{"formula": "In2CuNaSe4", "sg": "Aem2", "xc": "r2SCAN", "crystal density [g/cm3]": 4.770, "⟨dNN⟩ [Å]": 2.499, "unit cell dimension a [Å]": 8.554, "b-axis lattice constant [Å]": 8.421, "c-axis length [Å]": 12.22}
{"formula": "Cd2CuSrF8", "sg": "Cmmm", "xc": "HSE06", "calculated electronic band gap [eV]": 4.34}
{"formula": "ZnSr2H6", "sg": "I4/mmm", "xc": "PET-MAD-S 1.6 (machine-learned potential)", "Hill-averaged shear modulus GH [GPa]": 26.80, "E_VRH [GPa]": 65.95, "C11 [GPa]": 85.68, "C12 [GPa]": 5.90, "C13 [GPa]": 32.07, "C33 [GPa]": 55.59}
{"formula": "Pb5SO8", "sg": "P2_1/c", "case": "(001) plane strained biaxially by +1%", "xc": "r2SCAN", "E(ε) − E(0) [meV per atom]": 0.523, "direction-averaged in-plane stress σip (positive for tension) [GPa]": 0.560}
{"formula": "TiBr2I2", "sg": "Cmmm", "xc": "r2SCAN+D3(BJ)", "crystal density [g/cm3]": 4.752, "⟨dNN⟩ [Å]": 2.569, "unit cell dimension a [Å]": 8.479, "b-axis lattice constant [Å]": 9.717, "c-axis length [Å]": 3.915, "mean Ti-site bond distance (CN = 6) [Å]": 2.672}
{"formula": "Ge6S3Se2Te", "sg": "Cm", "case": "-2.4% biaxial strain in the (001) plane", "xc": "PET-OMAD-S (machine-learned potential)", "mean atomic volume [A^3/atom]": 21.4}
{"formula": "BiLaMg2O6", "sg": "R3", "case": "ordered, space group R3, 50% unlike pairs", "xc": "HSE06", "crystal density [g/cm3]": 6.420, "⟨dNN⟩ [Å]": 2.099, "unit cell dimension a [Å]": 5.515, "c-axis length [Å]": 29.02}
{"formula": "Pt5Ru2Al7", "sg": "Cmmm", "xc": "PBEsol", "mean atomic volume [A^3/atom]": 13.9}
{"formula": "TbRu2CP", "sg": "Cmcm", "xc": "OFR2", "near-Fermi-level density of states (DOS, window half-width ≈ 0.2 eV) [states/eV per atom]": 0.919, "DOS spin polarization near EF [%]": -62.86, "max. atomic spin moment ms [Bohr magnetons]": 5.678}
{"formula": "RuIr2Ge", "sg": "Fm-3m", "xc": "LDA (VWN)", "near-Fermi-level density of states (DOS, window half-width ≈ 0.2 eV) [states/eV per atom]": 1.880, "mean Fermi speed [10⁵ m/s]": 2.129, "DOS spin polarization near EF [%]": -28.25, "max. atomic spin moment ms [Bohr magnetons]": 0.642}
{"formula": "HgMg3S2Te2", "sg": "R3m", "xc": "r2SCANh", "calculated electronic band gap [eV]": 1.18}
{"formula": "Ga6NP5", "sg": "P3m1", "case": "(0001) plane strained biaxially by -0.5%", "xc": "PBEsol", "E(ε) − E(0) [meV per atom]": 0.762, "direction-averaged in-plane stress σip (positive for tension) [GPa]": -1.020}